Calculated properties

[r²SCAN+rVV10//rev-vdW-DF2] splitting of RhH(CO)4* into co-products RhH(CO)3* and CO* on the (111) face of rhodium (remark: the same calculation in rev-vdW-DF2 missed its lab check; a bond is so stretched that an adsorbate may be little more than its pieces; the barrier may be far too high, as the path may not begin at the reactant's lowest pose; it probably has a faster way to split; the slab's lower magnetic state isn't used): activation energy (E_a) relative to the adsorbed reactant state = 0.25 eV
[rev-vdW-DF2] the reaction Al(C2H5)* → Al* + C2H5* on Al-terminated θ-CuAl2(001) (remark: this method missed its lab check): activation energy (E_a) relative to the adsorbed reactant state = 0.32 eV
[RPBE//rev-vdW-DF2] the reaction Ru(Me-amd)(CO)* → Ru(CO)* + Me-amd* on Ru/Si-terminated CsCl-type RuSi(110), Me-amd: N,N'-dimethylacetamidinate: activation energy (E_a) relative to the adsorbed reactant state = 0.76 eV
[optB88-vdW//rev-vdW-DF2] reaction CHC* → CH* + C* on Ru(0001) precovered with 3.9 CN per nm², 1.02 nm² surface supercell (remark: the same calculation in rev-vdW-DF2 missed its lab check on clean surfaces' barriers): activation energy (E_a) relative to the adsorbed reactant state = 1.03 eV, reverse activation energy relative to the separately adsorbed products = 1.12 eV, difference in gas-referenced transition-state energy between the covered and clean surfaces (covered − clean) = 0.52 eV
[rev-vdW-DF2] the reaction Mo(N(CH3)2)* → Mo* + N(CH3)2* on Si-terminated hexagonal MoSi2(10-11) (remark: this method missed its lab check; the saddle has no imaginary mode on a rigid slab): activation energy (E_a) relative to the adsorbed reactant state = 0.83 eV
[RPBE//rev-vdW-DF2] reaction Ti(N(CH3)2)2(NH2)* → Ti(HN(CH3)2)(N(CH3)2)(NH)* on N/Ti-terminated TiN(100): activation energy (E_a) relative to the adsorbed reactant state = 1.12 eV
[rev-vdW-DF2] bond cleavage in CH2OH* yielding CHOH* and H* on the Mo/N-terminated (001) facet of β-phase Mo2N (remark: this method missed its lab check; the program warned about an electronic state): activation energy (E_a) relative to the adsorbed reactant state = 0.70 eV
[optB88-vdW//rev-vdW-DF2] reaction HfCpN* → HfN* + (Cp)* on Hf/N-terminated HfN(100) (remark: the same calculation in rev-vdW-DF2 missed its lab check; the program warned about an electronic state; DFT didn't follow the whole path): activation energy (E_a) relative to the adsorbed reactant state = 0.82 eV
[optB88-vdW//rev-vdW-DF2] Ir(cyclo-CCH2CH2CHCHCH2CH2CH)* → Ir* + cyclo-CCH2CH2CHCHCH2CH2CH* on Ir(211) (remark: the same calculation in rev-vdW-DF2 missed its lab check; a much lower path may exist): activation energy (E_a) relative to the adsorbed reactant state = 1.72 eV
[rev-vdW-DF2] elementary step SiHOCH3* + * → SiOCH3* + H* on TaSi2(10-12) with Si termination (remark: this method missed its lab check; the surface itself rearranges): activation energy (E_a) relative to the adsorbed reactant state = 0.11 eV
[r²SCAN+rVV10//rev-vdW-DF2] reaction Pt(CH2)(CH3)(cod)* → Pt(CH3)(cod)* + CH2* on Si-terminated PtSi(011) (axes b < a < c), cod: 1,5-cyclooctadiene (remark: the same calculation in rev-vdW-DF2 missed its lab check): activation energy (E_a) relative to the adsorbed reactant state = 1.15 eV
[RPBE//rev-vdW-DF2] elementary step CH2NH2* + * → CH2NH* + H* on NbSi2(10-12) with Si termination: activation energy (E_a) relative to the adsorbed reactant state = 1.35 eV
[RPBE//rev-vdW-DF2] HN(CH3)2* dissociation to N(CH3)2* + H* on the NiSi(111) surface exposing both Ni and Si: activation energy (E_a) relative to the adsorbed reactant state = 0.86 eV, E_a,app (from the gas-phase reactant) = 0.14 eV
[r²SCAN+rVV10//rev-vdW-DF2] the reaction cyclo[C(CH2CH3)(SiH3)CHCHCHCH]* → (EtCp)* + SiH3* on Si-terminated CoSi2(111) (remark: the same calculation in rev-vdW-DF2 missed its lab check): activation energy (E_a) relative to the adsorbed reactant state = 0.69 eV, E_a,app (from the gas-phase reactant) = 0.06 eV
[rev-vdW-DF2] loss of one H atom from adsorbed CH3C(CH3)OH to the Co(0001) surface, leaving CH3C(CH3)O* and H* (remark: this method missed its lab check): activation energy (E_a) relative to the adsorbed reactant state = 0.69 eV
[RPBE//rev-vdW-DF2] the reaction HCHO* → CH2* + O* on Al/Ni-terminated NiAl(110): activation energy (E_a) relative to the adsorbed reactant state = 0.70 eV, E_a,app (from the gas-phase reactant) = 0.28 eV